Calculated properties

| compound | space group | system | functional | result | experimental value |
|---|---|---|---|---|---|
| Al2Se3 | P-3m1 | - | r²SCAN+rVV10 | density 4.43 g/cm³; energy above competing phases 83 meV/atom; cohesive energy 4.03 eV/atom | Al2Se3 (phase not stated): cohesive energy 3.93 eV per atom (heats of formation); Al2Se3 (α): density 3.91 g/cm³ |
| La17LuO36Sc6 | P1 | - | HSE06 | formation energy -3.57 eV per atom | - |
| (111)-oriented CdPPt5 surface | P4/mmm | slab: large | RPBE | adsorption energy of C by RPBE 1.69 eV; adsorption energy of O by RPBE 0.12 eV; adsorption energy of C less that of O by RPBE 1.565 eV | - |
| CuGeInTe4 | I-4 | - | r²SCAN+rVV10 | theoretical band gap 0.57 eV | - |